harmonic transition-state theory on r²SCAN+rVV10//rev-vdW-DF2 predicts that the reaction Ni(acac)2* → Ni(CH3C(O)CHC(CH2)O)(acac)* + H* on Ni/Si-terminated NiSi(111) precovered with 3.9 CH3 per nm² (1.54 nm² cell, acac: acetylacetonate) (remark: the same calculation in rev-vdW-DF2 missed its lab check on clean surfaces' barriers; may be too fast, as any rise to the separated fragments isn't counted) has a log10(k_1/s⁻¹), forward step, T = 200 °C of 1.4, a log10(k_1/s⁻¹), forward step, T = 300 °C of 3.3 and a log10(k_1/s⁻¹), forward step, T = 400 °C of 4.8.
G0W0@ωB97X-D3(BJ)//ωB97X-D3(BJ) predicts that gaseous IrMe(CO)2 (name: dicarbonyl(methyl)iridium) (remark: not checked against measurements) has a binding energy of occupied level 1 counted down from the HOMO, degenerate levels counted once of 8.5 eV, a binding energy of occupied level 2 counted down from the HOMO, degenerate levels counted once of 9.2 eV, a binding energy of occupied level 3 counted down from the HOMO, degenerate levels counted once of 9.9 eV, a binding energy of occupied level 4 counted down from the HOMO, degenerate levels counted once of 10.2 eV, a binding energy of occupied level 5 counted down from the HOMO, degenerate levels counted once of 10.6 eV and a binding energy of occupied level 6 counted down from the HOMO, degenerate levels counted once of 13.9 eV.
PBEsol on r²SCAN+rVV10 geometries gives a shorted capacitor of polar (Pca21) Hf0.5Zr0.5O2 (001) between W(110) electrodes (8 cation planes thick, ordered alloy, bcc W strained to fit the film, abrupt single-domain model, polarization counted from cubic fluorite, with Al in place of all the outermost cations and 1/2 O removed for each outermost cation at its top interface) (remark: not checked against measurements; such voltages were far off in lab checks, mostly with the wrong sign) a built-in potential difference at zero D field (electron SBH, top minus bottom) of 0.26 V.
RPBE on r²SCAN+rVV10 geometries gives one Pb atom on free-standing monolayer 1H-MoSe2 with O in place of one Se of the upper face (remark: the same calculation in r2SCAN+rVV10 missed its lab check) a depth of the deepest binding site below the free-atom energy (positive if bound) of 0.60 eV, a saddle-point energy for permeation relative to the free atom of 4.64 eV, a ΔE at the most stable site, relative to an adatom on the defect-free sheet of -0.06 eV and an energy difference between the penetration transition state and an adatom on the pristine sheet, positive if the transition state is higher of 5.19 eV.
HSE06 ΔSCF on r²SCAN+rVV10 geometries gives an N atom (in C2H6N; bonded to 2 C, and to Ge of the surface) of the adsorbed product of the step Ta(NMe2)5 → Ta(NMe2)4* + NMe2* on clean Ge(100)-p(2×2) with buckled dimers (adsorbed at a surface density of 0.78 × 10¹⁴ per cm²) (remark: its lab check passed, but had no case like this; the product may have lower forms) a N 1s BE (vs. E_vac of the adsorbate-free surface, one-point calibration to experiment) of 402.81 eV.
r²SCAN+rVV10 predicts that the band of the antisymmetric C-H stretch of CH3 bonded to Mo (one mode per cell) at the reacting site after the step O-MoCl4* + AlMe3 → O-MoMeCl3* + AlMe2Cl (earlier: MoCl5 binds at O-H and loses Cl as HCl) on α-cristobalite SiO2(101) slab bearing 4.9 single silanols (≡Si-OH) per square nanometer of surface (in-plane cell area of 1.6 nm²) (remark: not checked against measurements; the product may have lower forms) has a surface-normal component of the infrared intensity per cell of 0.0 km/mol.
HSE06-D3(BJ) on r²SCAN+rVV10 geometries predicts that a stack of two identically oriented GaSe monolayers with a lateral offset midway between those of AbbA BccB and AbbA CaaC (4 GPa out-of-plane compression, bottom-to-top site notation, anions capitalized) (remark: not checked against measurements; sensitive to the layer spacing, which this method didn't relax) has an energy/enthalpy difference from AbbA BccB stacking of 55.72 meV per unit cell.
DFT-r2SCAN predicts that a single GeSe sheet adopting the SnS crystal structure (at -2% strain along the zigzag axis with the other axis held, in a form that is relaxed from a start with the two planes slid opposite ways, and the metals close together between the chalcogens, on the polar form's lattice) (remark: not checked against measurements; the gap closes away from the polar form, so it's sensitive to the k-mesh) has a total energy minus that of the polar form of -24.87 meV per 4-atom cell.